crystal; system; method; remark; result
MoCp(CO)(NO) adsorbed on Mo(110) precovered with 11.4 O per nm²; lateral cell area: 1.75 nm²; rev-vdW-DF2; "this method missed its lab check on clean surfaces; the layer rearranges into a higher form than its reference, and a lower one may exist; the layer has a lower arrangement that the search missed"; "formation energy (against Mo(s), CH4(g), H2O(g), NH3(g) and H2(g)) 6.52 eV; change in adsorption energy from the clean surface (positive if weaker) 1.70 eV"
adsorbed CHC(O)CHCO on Ru(10-11); -; rev-vdW-DF2; this method missed its lab check; formation energy (against CH4(g), H2O(g) and H2(g)) 3.69 eV
adsorbed OBO on Rh(211); -; optB88-vdW//rev-vdW-DF2; the same calculation in rev-vdW-DF2 missed its lab check; formation energy (against H2O(g), BH3(g) and H2(g)) -3.13 eV
N on O's site in amorphous InGaZnO4 (cooled at 270 K/ps); at an O site originally bonded to Zn at 2.00 Å, Zn at 2.00 Å, In at 2.09 Å, Ga at 2.26 Å, Fermi level at the conduction band minimum, against ½N2 and ½O2; HSE06; "a learned potential made the glass; not checked against measurements, and a related check on crystals missed; one site in one model; includes a lasting rearrangement of the glass"; formation energy (charge +1) 4.72 eV